At the DFT (r2SCAN) level, Ti on Si's site in 4H-SiC (space group P63mc) (4H polytype, charge 0, on the Si site with 4 C at 1.88 to 1.89 Å) (remark: such values missed their lab check) shows an initial-state C 1s core-level binding-energy shift relative to the perfect crystal, averaged over 4 atoms 2.0 Å from the defect center of -0.32 eV, an initial-state Si 2p core-level binding-energy shift relative to the perfect crystal, averaged over 10 atoms 3.1 Å from the defect center of 0.01 eV, a C 1s binding energy shift relative to defect-free bulk in the initial-state approximation (single atom 3.1 Å from the defect centre) of 0.17 eV, an initial-state C 1s core-level binding-energy shift relative to the perfect crystal, averaged over 2 atoms 3.6 Å from the defect center of 0.04 eV and a Si 2p binding energy shift relative to defect-free bulk in the initial-state approximation (single atom 5.0 Å from the defect centre) of 0.08 eV.
According to DFT (r2SCAN), an oxygen interstitial defect in diamond (C) (charge state 0) (remark: such values missed their lab check) has a C 1s binding energy shift relative to defect-free bulk in the initial-state approximation (single atom 2.8 Å from the defect centre) of -0.05 eV and an initial-state C 1s core-level binding-energy shift relative to the perfect crystal, averaged over 2 atoms 3.2 Å from the defect center of -0.34 eV.